{"compound": "BaMnH3", "space_group": "Pm-3m", "method": "r2SCAN", "remark": "the magnetic order is undecided", "magnetic moment [μB per atom]": 0.82}
{"compound": "BaAl2Te4", "space_group": "Ama2", "method": "r²SCAN+rVV10", "magnetic moment [μB per atom]": 0.00}
{"compound": "heazlewoodite (Ni3S2)", "method": "r2SCAN", "magnetic moment [μB per atom]": 0.00}
{"compound": "Ba3UO6", "space_group": "R-3", "method": "r2SCAN", "magnetic moment [μB per atom]": 0.00}
{"compound": "Rb3SbS4", "space_group": "I-43m", "method": "r2SCAN", "magnetic moment [μB per atom]": 0.00}
{"compound": "Hg2SiO4", "space_group": "I41/a", "method": "HSE06", "magnetic moment [μB per atom]": 0.00}
{"compound": "SrCoReO6", "space_group": "P4/nmm", "method": "r²SCAN+U", "magnetic moment [μB per atom]": 0.00}
{"compound": "rhombohedral Al4C3", "method": "r2SCAN", "magnetic moment [μB per atom]": 0.00}